crystal & system & method & remark & binding energy Eb of the oxygen 1s level with respect to the vacuum level of the surface without adsorbates (calibrated to one measured line) [eV] & O 1s BE shift from the substrate signal [eV] \\
\hline
hydroxylated m-HfO2(-111) with terminal and bridging OH coverages of 2.3 and 2.3 nm⁻² & O atom (in C8H19HfO3; bonded to C and Hf) of the adsorbed product of the step O-Hf(OtBu)3* + H2O → O-Hf(OH)(OtBu)2* + tBuOH (earlier: Hf(OtBu)4 binds at O-H and loses OtBu as tBuOH), coverage 0.76 × 10¹⁴ cm⁻² & PBEsol ΔSCF on r2SCAN+rVV10 geometries & its lab check passed, but had no case like this; the product may have lower forms & 536.41 & 1.06 \\
α-cristobalite SiO2 (101) with silanol number αOH = 4.9 nm⁻² (single silanols) & O atom (in CH5O3Si; bonded to O and Si) of the adsorbed product of the step O-SiH2Me* + O3 → O-SiHMe(OOOH)* (earlier: SiH3Me binds at O-H and loses H as H2), coverage 0.61 × 10¹⁴ cm⁻² & PBEsol ΔSCF on r2SCAN+rVV10 geometries & its lab check passed, but had no case like this; the product may have lower forms & 538.59 & 0.65 \\
hydroxylated α-Al2O3(0001) termination with 15.3 μ-OH/nm² & surface O atom (bonded to 2 Al, and to Al of the adsorbate; level with the adsorbate-free surface's top heavy atom; one of 3 alike) beside the adsorbed product of the step O-H* + (O)2AlEt* → (O)3Al* + C2H6 (earlier: AlEt3 monomer binds at O-H and loses Et as C2H6, then the grafted group loses Et as C2H6 to another O-H), coverage 0.73 × 10¹⁴ cm⁻² & PBEsol ΔSCF on r2SCAN+rVV10 geometries & its lab check passed, but had no case like this; the product may have lower forms & 534.10 & -0.24 \\